When the band of the antisymmetric Si-C stretch of CH3 bonded to Si (mixed with the rock of CH3 bonded to Si; skeletal bend at Si bonded to two C and two O; one mode per cell) at the reacting site after the step O-H* + SiMe3(OMe) → O-SiMe2(OMe)* + CH4 on α-cristobalite SiO2(101) surface with 4.9 single silanol groups per nm² (cell area 1.6 nm²) is calculated with DFT-PBEsol (remark: not checked against measurements; the product may have lower forms; rough, from few k-points), the infrared intensity per cell, sum of the two in-plane polarizations is 110 km/mol.